According to B2GP-PLYP-D3(BJ)//ωB97X-D3(BJ), the gas-phase ion-pair formation e⁻ + RuO3F2 → RuO3F⁺ + F⁻ + e⁻ (remark: not checked against measurements; the double hybrid and the other functionals disagree) has a thermochemical threshold E_th(0 K) of 6.79 eV.

At the ωB97M-V//ωB97X-D3(BJ) level, the gas-phase dissociative electron attachment e⁻ + SnMeCl3 → SnMeCl2 + Cl⁻ (remark: not checked against measurements) shows a thermochemical threshold E_th(0 K) of 0.20 eV.

At the r2SCAN-D4//ωB97X-D3(BJ) level, the gas-phase dipolar dissociation e⁻ + CuF → Cu⁺ + F⁻ + e⁻ (remark: not checked against measurements) shows a thermochemical threshold E_th(0 K) of 9.18 eV.

According to r2SCAN-D4//ωB97X-D3(BJ), the gas-phase dissociative electron attachment e⁻ + Ru(EtCp)Et(CO)2 → Ru(EtCp)(CO)2⁻ + C2H5 (remark: not checked against measurements) has a thermochemical threshold E_th(0 K) of 0.20 eV.

At the B2GP-PLYP-D3(BJ)//ωB97X-D3(BJ) level, the gas-phase reaction e + NbO(NH2)3 → NH2⁺ + NbO(NH2)2 + 2e (remark: not checked against measurements; a structure keeps a stray imaginary mode) shows a thermochemical threshold E_th(0 K) of 15.13 eV.

At the r2SCAN-D4//ωB97X-D3(BJ) level, the gas-phase DEA reaction NbOBr + e⁻ → NbO + Br⁻ (remark: not checked against measurements) shows a thermochemical threshold E_th(0 K) of 0.59 eV.

At the ωB97M-V//ωB97X-D3(BJ) level, the gas-phase DEA reaction TiOCl + e⁻ → TiO + Cl⁻ (remark: not checked against measurements) shows a thermochemical threshold E_th(0 K) of 1.11 eV.

At the PBE0-D3(BJ)//ωB97X-D3(BJ) level, the gas-phase electron-impact dissociative ionization MoH2Cl2 + e⁻ → MoH2Cl⁺ (rearranged) + Cl + 2e⁻ (remark: not checked against measurements) shows a thermochemical threshold E_th(0 K) of 12.01 eV.

At the B2GP-PLYP-D3(BJ)//ωB97X-D3(BJ) level, the gas-phase dissociative electron attachment e⁻ + SnH3(tBu) → SnH3 + tBu⁻ (remark: not checked against measurements) shows a thermochemical threshold E_th(0 K) of 2.68 eV.

At the r2SCAN-D4//ωB97X-D3(BJ) level, neutral loss of SH on electron ionization of gaseous MoCl5(SH) (products: MoCl5⁺ + SH + 2 e⁻) (remark: not checked against measurements) shows a thermochemical threshold E_th(0 K) of 9.84 eV.

According to ωB97M-V//ωB97X-D3(BJ), dissociative ionization of gaseous BH(NH2)2 into B(NH2)2 + H⁺ + 2 e⁻ by electron impact (remark: not checked against measurements) has a thermochemical threshold E_th(0 K) of 18.07 eV.

At the PBE0-D3(BJ)//ωB97X-D3(BJ) level, the gas-phase dissociative electron attachment e⁻ + SiH2(SMe) → SiH2 + SMe⁻ (remark: not checked against measurements) shows a thermochemical threshold E_th(0 K) of 1.22 eV.